Calculated properties

crystal, space group, system, theory, remark, result
Ru(C6H6)(chd) adsorbed on Ru(10-15) precovered with 1.2 chd per nm², -, "1.69 nm² cell, chd: 1,3-cyclohexadiene", rev-vdW-DF2, "an adsorbate's ring lies on the surface, and has nearly left its metal", shortest bond from adsorbate Ru to surface Ru 2.66 Å; shortest bond from adsorbate C to surface Ru 2.11 Å; longest Ru-C bond length within the adsorbate 2.43 Å; longest C-C bond length within the adsorbate 1.54 Å; Ru-H bond length within the adsorbate 1.82 Å; C-H bond length within the adsorbate 1.15 Å
bare (11-20)-oriented 4H-SiC, -, "etch step PF3(g) → F (on 1 Si) + PF2 (on 1 C) (PF3 breaking its P-F bond), surface area of 1.07 nm² per cell", r2SCAN+rVV10, -, zero-point correction to the adsorption energy before reaction 0.05 eV; zero-point correction to the reaction energy (from the separated reactants to the product) 0.03 eV
hafnon (HfSiO4), -, "pair made of F incorporated on the O sublattice and an O vacancy defect, charge 0, spin 1/2, about Cs symmetry, nucleus: O with 1 Si at 1.69 Å and 2 Hf at 2.11 to 2.25 Å, 1.69 Å from the atom with the most spin, mean of 2 alike", PBEsol on HSE06 geometries, this charge is never the stable one, isotropic ¹⁷O hyperfine coupling a -1.44 MHz; axial ¹⁷O hyperfine coupling b (A∥ = a + 2b) -3.24 MHz; quadrupole coupling eQVzz/h of ¹⁷O -3.02 MHz; net spin on the atom (in its Voronoi cell) 0.024 electrons
(0001) surface of LaF3, -, "ligand transfer F* + AlCl(CH3)2 → Cl* + AlF(CH3)2, which hands Cl to a top La atom (originally bonded to 9 F; already with 1 Cl in place of as many F), surface area of 1.33 nm² per cell", ωB97M-V//r2SCAN+rVV10, r2SCAN+rVV10 missed its lab check on barriers; a higher saddle may lie on the way; a lower path may exist; other bonds change too; the products lie above the transition state; the saddle covers only part of the step; the saddle may be that of another motion, activation barrier (from the adsorbed state) 0.34 eV; transition-state energy (relative to the separated reactants) -1.51 eV
α-cristobalite SiO2(101) slab with 4.9 surface NH2 sites per nm², -, "reaction N-H* + GaMe3 → N-GaMe2* + CH4 (first ligand exchange), in-plane supercell area of 1.63 nm²", r2SCAN+rVV10, "the surface is metastable, as it has a lower form", H-C distance at the transition state (a bond that the reaction forms) 1.44 Å; Ga-N distance at the transition state (a bond that the reaction forms) 2.03 Å; N-H distance at the transition state (a bond that the reaction breaks) 1.33 Å; Ga-C distance at the transition state (a bond that the reaction breaks) 2.25 Å; lower bound on the transition state's imaginary frequency 1377 cm-1
reaction Ti(CH3)2Cp2* → Ti(CH2)(CH3)Cp2* + H* on Si-terminated C54-TiSi2(111) precovered with 8.8 Si per nm², -, in-plane cell area 1.82 nm², r2SCAN+rVV10//rev-vdW-DF2, "the same calculation in rev-vdW-DF2 missed its lab check on clean surfaces' barriers; a pose with a barely broken bond is lower; an adsorbed state may be short-lived; the search may have missed a lower arrangement of the layer; only an estimate, as no saddle converged", activation barrier from the adsorbed reactant 0.44 eV
"Ru/Si-terminated CsCl-type RuSi(110) precovered with 12.3 Si per nm², with OH adsorbed", -, in-plane cell area 0.97 nm², r2SCAN+rVV10//rev-vdW-DF2, the same calculation in rev-vdW-DF2 missed its lab check on clean surfaces, formation energy (against H2O(g) and H2(g)) -1.10 eV; change in adsorption energy from the clean surface (positive if weaker) -0.69 eV
molybdenite (MoS2), No. 194, "pair made of O incorporated on the S sublattice and O incorporated on the S sublattice, 2H polytype, at the measured lattice, charge 0, D3h symmetry, local vibrational mode: the 2nd highest of 4, shared by the defect's O and O", DFT-PBEsol, -, harmonic wavenumber 517 cm-1
Ni(iPr-dad) adsorbed on Al-terminated Ni2Al3(10-11), -, "iPr-dad: 1,4-diisopropyl-1,4-diazabutadiene", RPBE//rev-vdW-DF2, the same calculation in rev-vdW-DF2 missed its lab check, "formation energy (against Ni(s), CH4(g), NH3(g) and H2(g)) 7.62 eV"
"AlN(10-10) whose top Al and N atoms carry one NH2 and one H respectively, after Br has displaced 4.3 NH2 per nm²", -, surface area of 0.93 nm² per cell, RPBE//r2SCAN+rVV10, -, shift of the vacuum level from the unmodified surface (against the potential deep in the slab) 0.75 eV
"a-InGaZnO4 with OH (reconstructed), OH → Br at 3.4 nm⁻²", -, "recoil ejection of Zn from the surface, Zn launched straight out along the surface normal, 3×Zn-O + 1×Zn-Br bonds, 1.80 Å under the highest atom, A = 1.16 nm², T = 0 K", PBEsol on r2SCAN geometries, not checked against measurements; a learned potential made the glass, frozen-atom removal energy (to take neutral Zn far away with every atom frozen) 7.16 eV
the reaction 9 Cu(P(CH3)3)Cp(g) + 13 Al(CH3)3(g) → Cu9Al4(s) + 9 AlCp(g) + 9 P(CH3)3(g) + 39 CH3(g), -, -, CCSD(T) with measured sublimation enthalpies and rev-vdW-DF2's formation energy of the solid, -, reaction enthalpy at 298 K 72.05 eV
bare Au(111), -, "ordered monolayer of the phosphonic acid C7H9O3P (R-PO(OH)2 → RPO3H* + ½ H2, R = benzyl), 4.58 molecules per nm², 2 per cell", BEEF-vdW on rev-vdW-DF2 geometries, not checked against measurements; without the herringbone reconstruction, "reaction energy per molecule (from the uncoated surface and the gas, negative if favourable) -0.19 eV; work function of the uncoated surface 5.38 eV"
N2H4* → 2 NH2* on Cp-precovered Rh(111) (1.3 Cp/nm²), -, simulation cell of 1.57 nm² in the surface plane, r2SCAN+rVV10//rev-vdW-DF2, the same calculation in rev-vdW-DF2 missed its lab check on clean surfaces' barriers; the slab's lower magnetic state isn't used, activation barrier from the adsorbed reactant 0.42 eV; reverse activation barrier from the separately adsorbed products 1.96 eV
hexagonal La2O3, P-3m1, "Sr on La's site, net spin 2 μB at charge +1 and 1 μB at charge 0", DFT-HSE06, the same atoms are lower as another defect, mass-weighted displacement ΔQ between the charge states (+1/0) 3.88 amu^½ Å; largest displacement of an atom between the charge states (+1/0) 0.18 Å
amorphous 2:3:1 indium-gallium-zinc oxide, -, "O atom (bonded to 2 In and 1 Ga; 2.55 Å from the defect) at an O vacancy (charge +2; the missing O was bonded to 2 In, 1 Ga and 1 Zn; nearest metals In at 2.3 Å, Zn at 2.3 Å, In at 2.9 Å, Ga at 2.9 Å and Ga at 3.4 Å)", LAK on r2SCAN geometries, such values missed their lab check; a learned potential made the glass, quadrupole coupling C_Q of ¹⁷O -2.78 MHz